Compound & Symmetry & Case & Theory & Remark & Result & lab value \\
\hline
In2NAs & Pmc21, no. 26 & neutral missing In atom (site 2 of 2), 32 atoms per supercell & hybrid DFT (HSE06) & - & mean density of states in a window of roughly ±0.4 eV centred on E_F 0.182 states/eV per atom & - \\
NiPd2Sc3 & P4/mmm, no. 123 & - & hybrid DFT (HSE06) & - & mean density of states in a window of roughly ±0.4 eV centred on E_F 0.518 states/eV per atom & - \\
NiPdGe & P4/nmm, no. 129 & Pb replacing Ni, 1 out of 8 & PET-OMat-S (machine-learned potential) & - & energy of substitution 3.91 eV & - \\
NiAs-type MgTe & P63/mmc & (11-20) surface, 10.5 Å film & DFT (LDA) & doubtful: it includes the strain energy of another functional's geometry & surface energy σ 0.59 J m-2 & - \\
Sn3Rh4Ca2Sb & P-4m2, no. 115 & - & DFT (r2SCAN) & - & a-axis lattice constant 4.486 angstrom; lattice constant c 10.61 angstrom & - \\
ZnAu3Y4 & Pmm2, no. 25 & neutral missing Au atom (site 2 of 3), pure-element reservoirs, 32-atom supercell & DFT (r2SCAN) & - & formation energy E_f 2.31 eV & - \\
Si4C3Ge & Pm, no. 6 & - & DFT (LDA) & - & mean density of states in a window of roughly ±0.4 eV centred on E_F 0.096 states/eV per atom & - \\
(110) GaCoTi2 surface & P4/mmm, no. 123 & 5.9-Å-thick slab & DFT (LDA) & - & work function Φ 4.27 eV & - \\
Cu3PdPt2 & P4/mmm, no. 123 & - & MACE-MPA-0 (machine-learned potential) & - & Voigt–Reuss–Hill shear modulus 53.96 GPa; E_Hill 145.3 GPa; stiffness matrix element C11 245.7 GPa; stiffness matrix element C12 86.43 GPa; stiffness matrix element C13 146.9 GPa; stiffness matrix element C33 169.3 GPa & - \\
tungsten digermanide & I4/mmm, no. 139 & Au replacing W, 1 out of 9 & DFT (LDA) & doubtful: it includes the strain energy of another functional's geometry & energy of substitution 2.13 eV & - \\
ScInAl2N4 & P3m1 & (11-20) surface, 8.3 Å film & revTPSS & - & CBM depth below vacuum 3.14 eV & - \\
Zn4CsP3 & P4/mmm, no. 123 & Cd replacing Zn, 1 out of 16 & AM05+U & - & theoretical maximum bandgap in the neighbourhood of the Fermi energy 0.278 eV; theoretical E_LUMO − E_HOMO 0.278 eV & - \\
M-type lutetium tantalate & - & Nb replacing Lu, 1 out of 4 & DFT-PBEsol & - & net spin magnetisation per cell 1.997 μ_B; largest on-site spin moment 1.196 μ_B & - \\
Ir4FeY2P3 & C222, no. 21 & Au replacing Ir (site 2 of 3), 1 out of 12 & DFT (r2SCAN) & - & energy of substitution 2.08 eV & - \\
Fe9Nb2Zr & R-3m, no. 166 & neutral antisite Fe on the Nb sublattice, pure-element reservoirs, 36-atom supercell & DFT (r2SCAN) & doubtful: it includes the strain energy of another functional's geometry & formation energy E_f -0.24 eV & - \\
Si6C & R3m, no. 160 & neutral missing Si atom (site 11 of 12), 42 atoms per supercell & DFT (LDA) & - & mean density of states in a window of roughly ±0.4 eV centred on E_F 0.153 states/eV per atom & - \\
ZnSc3N & Imma, no. 74 & - & vdW-DF-C09 & doubtful: it includes the strain energy of another functional's geometry & ΔE_f -1.24 eV/atom & - \\
SnMgP2O8 & C2/m, no. 12 & - & r²SCAN+D3(BJ) & - & theoretical maximum bandgap in the neighbourhood of the Fermi energy 3.812 eV; theoretical E_LUMO − E_HOMO 3.812 eV & - \\
(100) rubidium tin trichloride surface & P21/m, no. 11 & 10.9-Å-thick slab & DFT (LDA) & - & theoretical direct gap E_g,dir 3.394 eV & - \\
(11-20) Ti4C3Bi surface & R-3m, no. 166 & 6.3-Å-thick slab & hybrid DFT (HSE06) & - & mean density of states in a window of roughly ±0.2 eV centred on E_F 0.449 states/eV per atom & - \\
AcFBrI & R3m & - & r²SCAN+D3(BJ) & - & volume 31.5 A^3/atom & - \\
(010) Ga5NPAs3 surface & Imm2, no. 44 & 7.6-Å-thick slab & hybrid DFT (HSE06) & - & CBM depth below vacuum 4.32 eV & - \\
InP & P42/mnm & (100) surface, 7.2 Å film & DFT (r2SCAN) & - & surface energy σ 0.48 J m-2 & InP (F-43m): surface energy 0.86 J/m² ((110) face, fracture surface energy) \\
SnSrK2Br6 & R3, no. 146 & neutral native K interstitial, pure-element reservoirs, 30-atom supercell & hybrid DFT (HSE06) & - & formation energy E_f -0.14 eV & - \\
GaZn2NO2 & Cmc21, no. 36 & - & hybrid DFT (HSE06) & - & volume 11.8 A^3/atom & - \\
SrCoO6At & P312 & neutral H interstitial, 27-atom cell & hybrid DFT (HSE06) & - & theoretical maximum bandgap in the neighbourhood of the Fermi energy 1.738 eV; theoretical E_LUMO − E_HOMO 1.738 eV; net spin magnetisation per cell 1 μ_B & - \\
(100) MnRbCs2O4 surface & Imm2, no. 44 & 6.3-Å-thick slab & DFT-PBEsol & - & largest on-site spin moment 1.425 μ_B & - \\
(110) MnInScSe3 surface & Cmcm, no. 63 & 11.1-Å-thick slab & PET-OMat-S (machine-learned potential) & not the ground state & surface energy σ 0.36 J m-2 & - \\
MgScIrNi & F-43m & Fe substituting for Ir, 1 in 8 & N12 & - & mean density of states in a window of roughly ±0.4 eV centred on E_F 0.517 states/eV per atom & - \\
ZrPt2Se6 & P-3m1 & - & r²SCAN+D3(BJ) & - & mean density of states in a window of roughly ±0.4 eV centred on E_F 0.127 states/eV per atom & - \\
CoPdNi3 & Cm & (010) surface, 7.6 Å film & hybrid DFT (HSE06) & doubtful: the cells may be in different spin or electronic states, so their differences needn't come from the stated change & mean density of states in a window of roughly ±0.2 eV centred on E_F 0.200 states/eV per atom; spin polarisation of the electronic states near the Fermi level 12.21 %; largest on-site spin moment 2.424 μ_B & - \\
Ru7Nb2Ta2Ti3 & Pm, no. 6 & neutral missing Ta atom (site 1 of 2), pure-element reservoirs, 28-atom supercell & SevenNet-l3i5 (machine-learned potential) & - & formation energy E_f 1.34 eV & - \\